DFT results

Q: What does DFT-LDA give for the scandium indium sulfide ScInS<sub>2</sub> (No. 194) ((10-10) plane strained biaxially by +1%) (remark: doubtful)?
A: The effective mass of electrons is 0.42 m_e.

Task: estimate the r2SCAN meta-GGA result for dolomite-type MgCdC<sub>2</sub>O<sub>6</sub> (No. 148).
Answer: effective mass of electrons 0.89 m_e

Task: estimate the LAK result for AlInIr<sub>2</sub>Ti<sub>2</sub>Mg<sub>2</sub> (No. 115) ((001) plane strained biaxially by +0.5%) (remark: doubtful).
Answer: effective mass of electrons 2.23 m_e

Task: estimate the r2SCAN+D3(BJ) result for the copper bismuth oxide CuBiO<sub>2</sub> (No. 28) (remark: doubtful).
Answer: effective mass of electrons 0.59 m_e

Q: What does TPSS give for BiCa<sub>4</sub>Se<sub>2</sub>Cl (No. 139) (remark: doubtful)?
A: The effective mass of electrons is 0.41 m_e.

Q: What does r2SCAN+D3(BJ) give for C<sub>4</sub>H<sub>8</sub>N<sub>10</sub>O<sub>8</sub> (No. 2) ((001) plane strained biaxially by +3%, remaining dimensions unchanged) (remark: doubtful)?
A: The effective mass of electrons is 6.45 m_e.

Q: What does r2SCAN+D3(BJ) give for Si2H2Cl4 (P21/c)?
A: The effective mass of electrons is 1.84 m_e.

Task: estimate the rVV10 result for AgH<sub>4</sub>C<sub>2</sub>N<sub>3</sub>Te<sub>2</sub> (No. 14).
Answer: effective mass of electrons 1.15 m_e

Task: estimate the r2SCAN meta-GGA result for Sr<sub>4</sub>As<sub>2</sub>ClBr (No. 74).
Answer: effective mass of electrons 0.40 m_e

Task: estimate the WC result for cesium hexabromotantalate(V) (CsTaBr<sub>6</sub>) (No. 148).
Answer: effective mass of electrons 0.68 m_e

Q: What does r2SCAN meta-GGA give for the magnesium tantalum nitride Mg<sub>2</sub>TaN<sub>3</sub> (No. 15)?
A: The effective mass of electrons is 0.61 m_e.

Q: What does AM05 give for the indium copper oxide InCu<sub>7</sub>O<sub>4</sub> (No. 12)?
A: The effective mass of electrons is 0.19 m_e.

Q: What does DFT (PBEsol) give for In2Al3P5 (R3m)?
A: The effective mass of electrons is 0.35 m_e.

Task: estimate the HSE06 hybrid DFT result for ordered In<sub>0.25</sub>Al<sub>0.75</sub>P (No. 38).
Answer: effective mass of electrons 0.32 m_e

Task: estimate the HSE06+D3 result for chloroform (CHCl<sub>3</sub>) (No. 173) (at 3 gigapascals).
Answer: effective mass of electrons 1.30 m_e

Task: estimate the r2SCAN meta-GGA result for Sc<sub>2</sub>GeO<sub>5</sub> (No. 15) (uniaxial strain ε = +2% along [010]).
Answer: effective mass of electrons 0.89 m_e

Q: What does HSE06 hybrid DFT give for carbon dioxide (CO<sub>2</sub>) (No. 64) (at 1 gigapascals)?
A: The effective mass of electrons is 0.72 m_e.

Q: What does DFT (PBEsol) give for the rubidium zinc chloride RbZn<sub>2</sub>Cl<sub>5</sub> (No. 5)?
A: The effective mass of electrons is 0.43 m_e.

Task: estimate the HSE06+D3 result for Zr<sub>2</sub>Hf<sub>2</sub>S<sub>7</sub>Se (No. 156) (uniaxial strain ε = -1% along [0001]).
Answer: effective mass of electrons 0.65 m_e

Q: What does DFT-LDA give for the potassium tin arsenide KSnAs (No. 186) ((10-10) plane strained biaxially by -2%) (remark: doubtful)?
A: The effective mass of electrons is 0.10 m_e.

Q: What does HSE06 hybrid DFT give for the gadolinium yttrium scandium oxide GdY<sub>3</sub>Sc<sub>4</sub>O<sub>12</sub> (No. 6)?
A: The effective mass of electrons is 1.86 m_e.

Q: What does r2SCAN meta-GGA give for the cesium lead mercury chloride Cs<sub>2</sub>PbHgCl<sub>6</sub> (No. 225) (-3.6% strain along the [111] axis, no transverse cell relaxation) (remark: doubtful)?
A: The effective mass of electrons is 0.28 m_e.

Task: estimate the DFT (PBEsol) result for tilasite (MgCaAsO<sub>4</sub>F).
Answer: effective mass of electrons 0.48 m_e

Task: estimate the TPSS result for ZnBa<sub>2</sub>B<sub>2</sub>O<sub>6</sub> (No. 166).
Answer: effective mass of electrons 0.46 m_e

Q: What does vdW-DF3-opt2 give for Cd4SSeTe2 (I-42m)?
A: The effective mass of electrons is 0.04 m_e.

Task: estimate the DFT-LDA result for C<sub>4</sub>Br<sub>4</sub>S<sub>3</sub> (No. 2) ((010) plane strained biaxially by +1.5%).
Answer: effective mass of electrons 1.77 m_e

Task: estimate the r2SCAN+rVV10 result for C<sub>10</sub>H<sub>7</sub>As<sub>3</sub> (No. 2).
Answer: effective mass of electrons 0.86 m_e

Task: estimate the DFT (PBEsol) result for the indium tin fluoride In<sub>2</sub>SnF<sub>6</sub> (No. 225).
Answer: effective mass of electrons 0.56 m_e

Q: What does GLLB-SC give for C<sub>12</sub>H<sub>12</sub>N<sub>2</sub>Se<sub>2</sub> (No. 2)?
A: The effective mass of electrons is 2.14 m_e.

Q: What does r2SCAN meta-GGA give for AuBiTe (C2/c) (remark: doubtful: the gap is so narrow that the bands may be inverted)?
A: The effective mass of electrons is 0.22 m_e.

Q: What does r2SCAN meta-GGA give for dipotassium oxide (K<sub>2</sub>O) (No. 62)?
A: The effective mass of electrons is 0.40 m_e.

Task: estimate the HSE06 hybrid DFT result for the magnesium mercury zinc telluride MgHgZnTe<sub>3</sub> (No. 44).
Answer: effective mass of electrons 0.11 m_e